First-principles data

With r2SCAN+rVV10, we obtain for the (0001) surface of OsIr<sub>2</sub> (P-3m1) a surface energy of 2.77 J m-2.
With DFT-r2SCAN, we obtain for the (01-13) surface of BaLa<sub>2</sub>NiS<sub>2</sub> (P-3m1) (spin polarization neglected) a surface energy of 0.65 J m-2.
Calculations on the (110) surface of PdSn<sub>4</sub>Te<sub>4</sub> (P-43m) with r2SCAN+rVV10 yield a surface energy of 0.34 J m-2.
Calculations on the (11-1) surface of Ag7NiAl7SiTe16 (P2) (no spin) with DFT-r2SCAN yield a surface energy of 0.31 J m-2.